Simulation summary

- bare β-Si3N4(0001), surface Si atom (bonded to 3 N, and to N of the adsorbate; 0.3 Å below the adsorbate-free surface's top heavy atom) beside intact adsorbed aniline, coverage 0.67 per nm²: r2SCAN+rVV10 (remark: the surface is metastable, as it has a lower form) shortest bond length Si-N 1.61 Å, longest bond length Si-N 1.77 Å, bond length Si-N (to the adsorbate) 1.88 Å